crystal  system  theory  remark  result
vacuum-separated Hf₀.₅Zr₀.₅O₂ (110) slab containing 6 cation planes and constructed from the tetragonal structure (space group P42/nmc)  indexed on a 3.6 × 3.6 × 5.2 Å cell, Hf and Zr in alternate planes, in-plane lattice relaxed, with areas as cut, bare  r2SCAN+rVV10  not checked against measurements; the k-mesh can miss a band edge  ionisation energy (mean of both faces) 7.66 eV; electron affinity (mean of both faces) 3.71 eV; theoretical band gap (counting any surface states) 3.95 eV
bare (101̄0) surface of wurtzite ZnO  reaction MoO2Cl2 → MoO2Cl* + Cl* (dissociative adsorption), A = 1.34 nm² per surface cell  transition-state theory on rev-vdW-DF2//r2SCAN+rVV10  r2SCAN+rVV10 missed its lab check on barriers; a lower path may exist  log10 of the rate constant of crossing the barrier in s⁻¹ (from the adsorbed state, 100 °C) 8.9; log10 of the rate constant of crossing the barrier in s⁻¹ (from the adsorbed state, 200 °C) 9.5; log10 of the rate constant of crossing the barrier in s⁻¹ (from the adsorbed state, 300 °C) 9.9; log10 of the rate constant of crossing the barrier in s⁻¹ (from the adsorbed state, 400 °C) 10.2
O vacancy near the amorphous SiO₂/amorphous InGaZnO₄ interface  4.3 Å from interface 2 in a-SiO₂, coordinated by 2 Si  r2SCAN  one site in one model; one charge is only metastable; includes a wider rearrangement of the stack; not converged with the cell's size; the same calculation in HSE06 missed its lab check  transition level above valence band of amorphous InGaZnO4 (+2/+1) 3.66 eV; transition level above valence band of amorphous InGaZnO4 (+2/0) 2.10 eV
the reaction Ir(EtCp)(chd)* → Ir(chd)* + (EtCp)* on Ir(211)  chd: 1,3-cyclohexadiene  r2SCAN+rVV10//rev-vdW-DF2  this method puts whole depositions too far uphill  reaction energy (each species adsorbed separately) -1.47 eV